With r2SCAN meta-GGA, we obtain for CsTh2Te3 in No. 194 a B0 of 34 GPa. With r2SCAN+rVV10, we obtain for CuMg3AlTe5 in No. 21 a B0 of 45 GPa. With r2SCAN meta-GGA, we obtain for ZrSiSb in No. 62 a B0 of 107 GPa. Calculations on MgHf2TiN4 in No. 164 with r2SCAN meta-GGA yield a B0 of 253 GPa. With r2SCAN+rVV10, we obtain for InCl in No. 221 a B0 of 30 GPa. Calculations on In3Te2Se in No. 139 with r2SCAN+rVV10 yield a B0 of 51 GPa. Calculations on Rb2Ni9In11 in R-3m with r2SCAN+rVV10 yield a B0 of 46 GPa. Calculations on SnGe5 in No. 2 with r2SCAN+rVV10 yield a B0 of 66 GPa. Calculations on Pb9TiO11 in No. 75 with r2SCAN+rVV10 yield a B0 of 34 GPa. With r2SCAN meta-GGA, we obtain for Na6MgScAl3SnO12 in C2 a B0 of 129 GPa. Calculations on CrTe7O16 in No. 1 with r2SCAN meta-GGA yield a B0 of 34 GPa. Calculations on HfGeSe3 in No. 62 with r2SCAN+rVV10 yield a B0 of 26 GPa. With r2SCAN+rVV10, we obtain for Sn4Se3S in Pm a B0 of 31 GPa. Calculations on ZrMo2C2 in No. 166 with r2SCAN meta-GGA yield a B0 of 262 GPa. Calculations on NiCuH in No. 129 with r2SCAN meta-GGA yield a B0 of 190 GPa. Calculations on Cs2BeAlTiO4(AsO4) in No. 4 with r2SCAN meta-GGA yield a B0 of 45 GPa. Calculations on TaMoB2 in Amm2 with r2SCAN meta-GGA yield a B0 of 312 GPa. Calculations on Ba2EuZn2 in No. 63 with r2SCAN meta-GGA yield a B0 of 16 GPa. With r2SCAN+rVV10, we obtain for AgBi2O2(PO4) in No. 4 a B0 of 78 GPa. With DFT-LDA, we obtain for Pt2Ti5N4 in No. 164 a B0 of 281 GPa. With r2SCAN meta-GGA, we obtain for ScMn6Sn7 in No. 160 a B0 of 57 GPa. Calculations on BaGe6N8 in No. 44 with r2SCAN meta-GGA yield a B0 of 136 GPa. Calculations on CdZn2O3 in Cmc21 with r2SCAN+rVV10 yield a B0 of 139 GPa. Calculations on Pt3CuAg2 in No. 164 with r2SCAN+rVV10 yield a B0 of 203 GPa.